SrRhAl4 [Pmma] was studied in r2SCAN, where its absorptive part ε$_{2}$ of the interband dielectric function averaged from 800 to 2500 nm equals 14.